Calculated properties

A sheet of Hf$_{2}$SSe$_{3}$ (No. 164) (1 layer) was studied in r2SCAN+D3(BJ), where its energy of cleavage equals 0.3 J/m².